DFT results

Crystal  Space group  Method  Result  measured
monoclinic H3PO4  P21/c  B3LYP  calculated smallest valence-to-conduction band separation at the same k-point 7.96 eV  -
Hf2InC MAX phase  P63/mmc  rVV10  cell length a 3.345 angstrom; c 14.913 angstrom  a = 3.3, c = 14.73 Å (MAX phase)
orthorhombic AgIO3  Pca21  revPBE+D3  ΔHf -0.21 eV per atom  formation enthalpy = -171.1 kJ/mol (298 K)
triclinic Ba6Al4B14O33  P-1  BEEF-vdW  cell length a 7.119 angstrom; cell length b 14.113 angstrom; c 14.927 angstrom; unit cell angle ∠(b, c) 86.88 degrees; interaxial angle β 88.83 degrees; lattice angle γ 83.81 degrees  -